With PBE, we obtain for Ge2Si5C(1 0 0) surface (I-4, No. 82) (13.2 Å thick) a mean distance to the nearest neighbour of 2.126 Å, a distance between the film's outermost nuclei of 11.61 Å and a shortest distance between two atoms of 1.920 Å.
With PBEsol, we obtain for a neutral aluminum monovacancy (site 1 of 5) in Al5GaN6 (P3m1, No. 156) (48 atoms per supercell) a mean outward shift of the defect site's first shell of neighbours of 0.221 Å and a largest shift of a host atom of 0.229 Å.
Calculations on a 2D sheet of Mo3SSe3Te2 with revPBE (remark: doubtful) yield an ionization energy of 5.1 eV.
With PBEsol, we obtain for the (010) surface of Cd2ZnSeTe2 (Imm2) (10.9 Å film) (remark: doubtful: it includes the strain energy of another functional's geometry) a surface energy of 0.3 J/m².
Calculations on YSc2InN4 (P4/mmm) with PBEsol yield a lattice constant a of 4.628 Å and a lattice constant c of 4.637 Å.
With PBE, we obtain for a neutral Y vacancy (site 1 of 2) in a sheet of Y2C2IBr (24-atom cell) a height between the outermost atoms of 6.860 Å, a mean outward shift of the defect site's first shell of neighbours of 0.102 Å and a largest shift of a host atom of 0.199 Å.
Calculations on a neutral interstitial hydrogen atom in MoW3O12 (P4, No. 75) (32-site supercell, all Δμ = 0 relative to the elemental phases) with PBEsol yield a formation energy of 2.3 eV.
With PBE, we obtain for Ti2SnO6 (C2, No. 5) a mean distance from Ti to its 4 nearest neighbours of 1.823 Å.
With PBE+D3(BJ), we obtain for iodine at the selenium position in ZrSSe (P3m1, No. 156) (substituted fraction x = 1/9) a substitution energy of 0.0 eV.
With RPBE, we obtain for a 2D sheet of AlPS3 (remark: doubtful) a density of states within about 0.4 eV of the Fermi level of 0.431 states/eV per atom.
With LDA, we obtain for lutetium at the hafnium position (6-fold site) in Hf2S2SeTe (P3m1, No. 156) (substituted fraction x = 1/8) a density of states within about 0.4 eV of the Fermi level of 0.217 states/eV per atom.
Calculations on the (100) surface of Si3C (Pmn21) (10.0 Å film) with PBEsol yield an ionization energy of 4.9 eV.
Calculations on nickel at the cobalt position (6-fold site) in cobalt(II,III) oxide (Co3O4) (I41/amd, No. 141) (substituted fraction x = 1/12) with PBEsol yield a lattice constant a of 5.648 Å, a lattice constant c of 7.991 Å, a mean distance from the doped site to its 6 nearest neighbours of 1.946 Å and a change in volume per atom of 0.275 %.
With PBE, we obtain for SnInAu(10-11) surface (R-3m, No. 166) (8.0 Å thick) (remark: doubtful: it includes the strain energy of another functional's geometry) a surface energy of 0.6 J/m².
With rev-vdW-DF2, we obtain for WTaSe2Te2 (P-6m2, No. 187) a lattice constant a of 3.487 Å and a lattice constant c of 13.47 Å.
Calculations on NbTaC2(11-20) surface (P-6m2, No. 187) (7.6 Å thick) with PBEsol yield a density of states within about 0.2 eV of the Fermi level of 0.408 states/eV per atom.
With MACE-MPA-0 (machine-learned potential), we obtain for bismuth at the selenium position in a sheet of SiSSe (substituted fraction x = 1/12) a substitution energy of 1.4 eV.
With rSCAN, we obtain for Co2NiSiGe(11-20) surface (P3m1, No. 156) (5.7 Å thick) (remark: doubtful: it includes the strain energy of another functional's geometry) a surface energy of 1.9 J/m².
Calculations on Hf4CP4(1 0 0) surface (I4/mmm, No. 139) (9.1 Å thick) with PBEsol yield a surface energy of 0.9 J/m².
Calculations on titanium orthosilicate (TiSiO4) (Pmc21, No. 26) with PBEsol (remark: doubtful) yield a hole mass (harmonic mean over directions) of 1.657 m_e.
With PET-OMat-S (machine-learned potential), we obtain for Hf3P2SeS2 (Amm2, No. 38) a volume of 20 Å³ per atom.
Calculations on the (010) surface of SnSi3CGe3 (Cm) (3.8 Å film) with vdW-DF yield a calculated band gap of 0.0 eV.
With PBEsol, we obtain for the (11-20) surface of CdSnSbBi (R3m) (7.0 Å film) a density of states within about 0.2 eV of the Fermi level of 0.525 states/eV per atom.
Calculations on InZn2CuSe4 (Fmm2, No. 42) with PBE+D3 yield a volume of 24 Å³ per atom.
With PW91, we obtain for magnesium at the aluminum position in A15 triniobium aluminide (Pm-3n, No. 223) (25% Mg substitution) a density of states within about 0.4 eV of the Fermi level of 1.287 states/eV per atom.
With LDA, we obtain for GaAgSeTe(0 1 0) surface (Cm, No. 8) (7.9 Å thick) (remark: doubtful: the cells may differ in a second way, such as a distortion that only some of them made, so their differences needn't come from the stated change) a density of states within about 0.2 eV of the Fermi level of 0.200 states/eV per atom.
With MACE-MPA-0 (machine-learned potential), we obtain for Zn4S3O (P3m1, No. 156) a volume of 18 Å³ per atom.
Calculations on Al3CuHf2(0 1 0) surface (Cm, No. 8) (8.6 Å thick) with PBEsol yield a work function of 4.4 eV.
With r²SCAN, we obtain for Pd3TaTi2Si3 (Amm2, No. 38) a formation energy of -0.8 eV per atom.
With MACE-MPA-0+D3(BJ) (machine-learned potential), we obtain for zinc germanium nitride (ZnGeN2) (R3m, No. 160) a lowest optical phonon at the zone centre (negative if imaginary) of 113.0 cm⁻¹.
Calculations on a neutral native scandium interstitial in GaInSc2O6 (R3, No. 146) (40 atoms per supercell) with PBEsol yield a calculated widest gap near the Fermi level of 2.298 eV and a calculated gap between filled and empty levels of 0.000 eV.
Calculations on rock-salt hafnium nitride(0 0 1) surface (6.8 Å thick) with PBE yield a surface energy of 1.5 J/m².